Simulation summary

Pt-Au-Cu compound Pt₆AuCu₅ (space group Immm, #71), (001) facet, d_slab = 11.6 Å by r²SCAN+SOC (remark: doubtful: it includes the strain energy of another functional's geometry) -> specific surface energy 2.1 J/m2